TaMoIrRh [Pmmm] by rev-vdW-DF2 → B_0 287 GPa
CAtN [R3m] by r2SCAN+D3(BJ)+SOC → average electron effective mass 0.88 m_0
Ni2Cu7 [P-31m] by EAM (force field) (remark: without LO-TO splitting) → highest phonon wavenumber at q = 0 (without LO–TO splitting) 253 cm⁻¹
Pb3Ge5Se2Te6 [Cm], [100] axis strained uniaxially by -1% by r2SCAN meta-GGA → cell length a 7.842 Å, b 4.282 Å, cell length c 28.24 Å, volumetric mass density 6.692 g/cm^3, mean nearest-neighbour distance 2.814 Å, distance from germanium to the closest atom in its first coordination shell 2.563 Å
rocksalt SnSe, +1.5% isotropic strain within the (111) plane by HSE06 hybrid DFT → E_strained − E_unstrained 2.876 meV per atom, average in-plane normal stress (+ tensile, − compressive) 1.131 GPa
La6AgAuO12 [C2/m], -4.5% biaxial strain in the (001) plane, other dimensions held by HSE06 hybrid DFT → calculated E_g^dir 2.941 eV, E_strained − E_unstrained 76.81 meV per atom, average in-plane normal stress (+ tensile, − compressive) -19.41 GPa
Sc2PBi [P6_3/mmc] by DFT-LDA → B_0 87 GPa
GeHfO3 [Pm-3m] by DFT (PBEsol) (remark: doubtful: two programs disagree under PBEsol) → ΔH_f -2.14 eV per atom
Fe5CoPd2Ni2 [P4/mmm], +1% isotropic strain within the (001) plane by DFT (PBEsol) → V/N 11.9 A^3/atom
Cu4Al [P2_13] by DFT (PBEsol) → V/N 12.2 A^3/atom
XeC2O4F2 [C2/m], -4.5% isotropic strain within the (100) plane by rVV10 → V/N 16.2 A^3/atom
hexagonal ZnTe [P6_3mc] by DFT (PBEsol) → volumetric mass density 5.731 g/cm^3, mean nearest-neighbour distance 2.627 Å, cell length a 4.281 Å, cell length c 7.046 Å, mean distance between the zinc site and the 4 closest atoms 2.628 Å; vs experimental value: a = 4.31, c = 7.09 Å (wurtzite, 298 K); ZnTe (F-43m): density 5.636 g/cm³ (300 K)